Calculated properties

Be2Zn3Se5 (R3m)
functional: r2SCAN+D4
electron effective mass: 0.18 m_e

ordered Sr0.5Ca0.5Sc2O4 (Amm2), fixed SrCaY4O8 cell
functional: PBEsol
electron effective mass: 0.99 m_e

OsO2F4 (P61), +1.5% biaxial strain in the (0001) plane
functional: LDA
electron effective mass: 3.59 m_e

ordered In0.5Ga0.5S0.5Se0.5 (Pmn21), ε_biax = +1% in the (001) plane
functional: GLLB-SC
remark: doubtful
electron effective mass: 0.45 m_e